With HSE06, we obtain for an O$_{As}$-v$_{Al}$ pair in aluminium arsenide (AlAs) (minimum-energy configuration at every charge state) (remark: it may have changed its form; not checked against measurements) a (-1/-2) transition level above the valence band maximum under -2% biaxial (001) in-plane strain, for the lowest-energy orientation of 1.053 eV.